HSE06 hybrid DFT predicts that GdTb(PO4)2 (space group #119) (remark: 4f moments left out; the magnetic order is undecided) has a site magnetic moment (max.) of 6.89 Bohr magnetons, a saturation magnetisation μ_0M_s of 0.55 T and a min(E_non-FM) − EFM of 0.0 meV per magnetic atom.
r2SCAN meta-GGA gives Dy2FeCo3 intermetallic (space group #166) (remark: 4f moments left out) a site magnetic moment (max.) of 2.63 Bohr magnetons, a saturation magnetisation μ_0M_s of 0.63 T, an abs(P(EF)) of 55 % and a min(E_non-FM) − EFM of 58 meV per magnetic atom.